{"compound": "MoF6", "space_group": "#229", "system": "at 6 GPa", "method": "vdW-DF", "remark": "doubtful", "effective mass of electrons [mₑ]": 4.61}
{"compound": "C7H6N2", "space_group": "#4", "method": "rVV10", "effective mass of electrons [mₑ]": 2.85}
{"compound": "TaIrCo4", "space_group": "#216", "system": "+1.5% biaxial strain in the (001) plane, other dimensions held", "method": "PBEsol", "mean distance to the closest neighbouring atom [Å]": 2.466, "minimum first-shell coordination distance d_min of Co [Å]": 2.331, "maximum first-shell bond length around cobalt [Å]": 2.372}
{"compound": "InGaSeTe", "space_group": "#187", "method": "LAK", "orientationally averaged effective hole mass (harmonic average) [mₑ]": 0.316}
{"compound": "Cd5ZnS2Te4", "space_group": "#156", "method": "PBEsol", "lattice constant a [Å]": 4.380, "c-axis length [Å]": 21.54, "theoretical density [g/cm^3]": 5.576, "mean distance to the closest neighbouring atom [Å]": 2.615}
{"compound": "InGa2Al3N6", "space_group": "#38", "method": "PBEsol", "theoretical E_g^dir [eV]": 1.509}
{"compound": "Co2Pt7", "space_group": "#162", "method": "PET-OMat-S (machine-learned potential)", "bulk modulus [GPa]": 219}
{"compound": "CoIn2", "space_group": "#225", "method": "OFR2", "enthalpy of formation [eV per atom]": 0.05}
{"compound": "Sn2HfS6", "system": "two-dimensional (2D) nanosheet", "method": "MS0", "enthalpy of formation [eV per atom]": -0.80}
{"compound": "Hf3VS2Se6", "space_group": "#156", "method": "PET-OMat-S (machine-learned potential)", "remark": "doubtful: it includes the strain energy of another functional's geometry", "enthalpy of formation [eV per atom]": -1.17}
{"compound": "AgIn3As2S2", "space_group": "#115", "method": "r²SCAN", "G_Hill [GPa]": 20.72, "VRH Young's modulus [GPa]": 55.54, "elastic stiffness coefficient c11 [GPa]": 98.77, "elastic stiffness coefficient c12 [GPa]": 30.99, "elastic stiffness coefficient c13 [GPa]": 48.13}
{"compound": "Co8Al", "space_group": "#139", "system": "spins ferromagnetic", "method": "PBEsol", "volume [Å3/atom]": 10.6}
{"compound": "CN6O", "space_group": "#62", "system": "+2.25% biaxial strain in the (001) plane", "method": "rev-vdW-DF2", "remark": "doubtful: the pseudopotential, basis or grid may have caused an error", "energy relative to the unstrained structure [meV atom⁻¹]": 0.282, "mean biaxial stress (tension positive) [GPa]": 0.456}
{"compound": "α-AgSbS2", "space_group": "#15", "system": "started as C2/c", "method": "LDA", "enthalpy of formation [eV per atom]": -0.26, "measured": "AgSbS2 (phase not stated): formation enthalpy -103 kJ/mol (298 K, EMF)"}
{"compound": "LaCrRh6", "space_group": "P4/mmm", "method": "PBEsol", "remark": "without LO-TO splitting", "highest phonon wavenumber at q = 0 (without LO–TO splitting) [1/cm]": 250}
{"compound": "Fe2Ni5Zn", "space_group": "#139", "method": "optPBE-vdW", "average DOS within approximately ±0.2 eV of the Fermi level [states/eV per atom]": 0.834, "spin polarization near E_F [%]": -49.71, "maximum atom-resolved spin moment [Bohr magnetons]": 2.505}
{"compound": "Al2Ni", "space_group": "#140", "method": "SevenNet-0 (machine-learned potential)", "enthalpy of formation [eV per atom]": -0.52}
{"compound": "TaNbAsP", "space_group": "#8", "method": "SevenNet-0 (machine-learned potential)", "softest optical mode frequency at q = 0 (negative if unstable) [1/cm]": 81.72}
{"compound": "AgH4WNS4", "space_group": "I-4", "method": "LDA", "enthalpy of formation [eV per atom]": -0.52}
{"compound": "Hf6SnBi2", "space_group": "#189", "method": "TM", "average DOS within approximately ±0.2 eV of the Fermi level [states/eV per atom]": 0.411}
{"compound": "C3H5NTe2", "space_group": "#2", "system": "at 1 GPa", "method": "GW (G0W0 from HSE06)", "theoretical VBM–CBM gap [eV]": 3.70}
{"compound": "Cs4KCuO2Se", "space_group": "P4/mmm", "method": "SevenNet-l3i5 (machine-learned potential)", "volume [Å3/atom]": 35.6}
{"compound": "C4H12Br2CuN20", "space_group": "#104", "method": "HSE06+D3(BJ)", "enthalpy of formation [eV per atom]": -0.04}
{"compound": "Cu2AgAsSeS3", "space_group": "#8", "method": "r²SCAN", "volume [Å3/atom]": 20.2}